First-principles data

thermal ALD of Rh on the Rh(111) surface from alternating pulses of [RhCl(CO)$_2$]2 and NH$_3$, doses: 10 Pa for 2 s then 100 Pa for 10 s, with 5 s purges by a mean-field microkinetic model on r2SCAN+rVV10//rev-vdW-DF2 (worse than guessing on published processes) (remark: this model missed its lab check; depends on steps whose barriers are unknown; the model has no sink for the precursor's carbon, so any that stays limits growth; the slab's lower magnetic state isn't used; unlimited, CVD-like growth from an endless supply of gas; growth may be false, as it's under a layer whose volatility is assumed) -> net Rh growth per cycle (300 °C) 0.62 atoms/nm²